First-principles data

tetragonal AgPd$_{9}$Zr$_{2}$ in P4/mmm, #123 | DFT (r2SCAN) (remark: metallic, and in good metals electrons carry most of the heat) | B/G ratio: 2.58 | longitudinal wave speed c$_{L}$: 4.87 km/s | transverse wave speed c$_{T}$: 2.46 km/s | mean sound velocity v$_{m}$: 2.76 km/s | θ$_{Debye}$: 327 K | minimum phonon thermal conductivity: 0.86 W/m-K
sulphotsumoite (Bi$_{3}$Te$_{2}$S) | r2SCAN+rVV10 | B/G ratio: 1.80 | longitudinal wave speed c$_{L}$: 2.73 km/s | transverse wave speed c$_{T}$: 1.54 km/s | mean sound velocity v$_{m}$: 1.72 km/s | θ$_{Debye}$: 160 K | minimum phonon thermal conductivity: 0.32 W/m-K
Sc12Co6Sb in Im-3 | DFT (r2SCAN) (remark: metallic, and in good metals electrons carry most of the heat) | B/G ratio: 1.96 | longitudinal wave speed c$_{L}$: 5.32 km/s | transverse wave speed c$_{T}$: 2.93 km/s | mean sound velocity v$_{m}$: 3.27 km/s | θ$_{Debye}$: 364 K | minimum phonon thermal conductivity: 0.87 W/m-K
tetragonal InRh$_{2}$U$_{2}$ in P4/mbm, #127 | DFT (r2SCAN) (remark: metallic, and in good metals electrons carry most of the heat) | B/G ratio: 3.12 | longitudinal wave speed c$_{L}$: 3.65 km/s | transverse wave speed c$_{T}$: 1.73 km/s | mean sound velocity v$_{m}$: 1.94 km/s | θ$_{Debye}$: 210 K | minimum phonon thermal conductivity: 0.52 W/m-K